We ran r2SCAN+rVV10 on a surface N atom (bonded to 5 Ti, and to Ta of the adsorbate; level with the adsorbate-free surface's top heavy atom) beside the adsorbed product of the step TaCl5 → TaCl4* + Cl* on clean TiN(100) slab (at a coverage of 0.86/nm²) (remark: the product may have lower forms) and found that its d_min(N–Ti) is 2.01 Å, its N-Ti bond length (max) is 2.20 Å and its N(surface)-Ta(adsorbate) bond distance is 1.98 Å.